Computed values

La4Pd2Zn3Ag3 in Fmm2 by DFT-r2SCAN (remark: without LO-TO splitting) → highest phonon wavenumber at q = 0 (without LO–TO splitting) 179 cm⁻¹
FrBaF3 in R3c by B3LYP+SOC → calculated band gap 7.3 eV
La2YTl3Se6 in C2/m by DFT-r2SCAN → cell volume per atom 31 Å³ per atom
Co3InC in Pm-3m by DFT (LDA) → cell volume per atom 11 Å³ per atom
CsRbSrS2O8 in R3m by DFT-PBEsol → calculated minimum direct energy gap 5.705 eV
K2NiF4-type calcium orthosilicate by r2SCAN+D4 → low-frequency dielectric constant 14
SrMgZn2H4F4 in Cmmm by DFT-PBEsol → mean clamped-ion dielectric constant 3.152, static refractive index n(0) averaged over directions 1.776
Ga2Al2Te5Se in P1 by DFT-HSE06 → crystallographic density Dx 4.783 g cm⁻³, mean distance to the closest neighbouring atom 2.529 Å, a-axis lattice constant 7.240 Å, lattice constant b 7.262 Å, c lattice constant 7.991 Å, mean interatomic distance between selenium and its 2 nearest neighbouring atoms 2.348 Å
CsRbHgGeSe4 in I-4 by HLE17 → average electron effective mass 0.56 m_0
Al5N2P3 in R3m, -0.8% [11-20] uniaxial strain by DFT-r2SCAN → strain energy per atom 0.493 meV per atom, uniaxial stress σ (positive in tension) -1.232 GPa
Ga5Al2PAs6 in R3m by DFT-HSE06 → calculated minimum direct energy gap 1.798 eV
Mg2YSi2 in P4/mmm, -1.6% isotropic strain within the (001) plane by mBEEF → density of states within about 0.2 eV of the Fermi energy 0.293 states/eV per atom, strain energy per atom 6.066 meV per atom, mean biaxial stress (tension positive) -3.020 GPa